| compound | space group | theory | average volume per atom [Å³ per atom] |
|---|---|---|---|
| Hf2NaN3 | I4/mmm, No. 139 | r²SCAN | 14.9 |
| GdIn6GaSe20 | P2 | r2SCAN+rVV10 | 28.4 |